- initial complex formed between In(CH3O)Cl2 and CH3OH in the gas phase before protolytic cleavage to In(CH3O)2Cl and HCl, multiplicity = 1: ωB97X-D3(BJ) length of the In–Cl bond that is cleaved in the reaction 2.32 Å, MBO(In–Cl) for the bond broken during the reaction 0.98, length of the H–O bond that is cleaved in the reaction 0.97 Å, MBO(H–O) for the bond broken during the reaction 0.95, separation of the indium and oxygen atoms between which the reaction forms a bond 2.27 Å, MBO(In–O) for the bond formed during the reaction 0.29
- PtCl2(CO)2 + In(CH3)3 → Pt(CH3)Cl(CO)2 + In(CH3)2Cl TS (ligand exchange, gas phase), singlet-state reaction: ωB97X-D3(BJ) length of the developing indium–chlorine bond 2.59 Å, Mayer bond order of the incipient In···Cl bond 0.31